Simulation summary

| Formula | System | Theory | Remark | Result |
|---|---|---|---|---|
| Si(111), with one H on each top Si atom | etch step (*Si)GeI3 + H(g) → *Si• + GeHI3(g) (H• breaking the last Ge-Si back bond, from the Ge side), 1.15 nm² cell | transition-state theory on HSE06-D3(BJ)//r2SCAN+rVV10 with a ωB97M-V cluster correction | r2SCAN+rVV10 missed its lab check on barriers; semilocal DFT tends to lower or remove radicals' barriers | log10 of the rate of passing over the activation barrier in s⁻¹ per available site, gas reactant at 1 Torr, 25 °C -1.6; log10 of the rate of passing over the activation barrier in s⁻¹ per available site, gas reactant at 1 Torr, 250 °C 1.4; log10 of the rate of passing over the activation barrier in s⁻¹ per available site, gas reactant at 1 Torr, 600 °C 3.0 |
| silanol-terminated SiO2(101) in the α-cristobalite structure, αOH = 4.9 OH/nm² (single silanols only) | reaction O-SiMe3* + H → O-SiMe2* + CH4 (ligand's removal by a hydrogen atom; following O-H* + SiMe3(NMe2) → O-SiMe3* + HNMe2; the grafted Si is bonded to one O of the surface), 1.63 nm² slab cell | transition-state theory on r2SCAN+rVV10 | not checked against measurements; a lower path may exist | log10 of the gas-surface reaction rate in s⁻¹ per free site at a reactant gas pressure of 1 Torr and 100 °C -7.7; log10 of the gas-surface reaction rate in s⁻¹ per free site at a reactant gas pressure of 1 Torr and 200 °C -5.1; log10 of the gas-surface reaction rate in s⁻¹ per free site at a reactant gas pressure of 1 Torr and 300 °C -3.4; log10 of the gas-surface reaction rate in s⁻¹ per free site at a reactant gas pressure of 1 Torr and 400 °C -2.3 |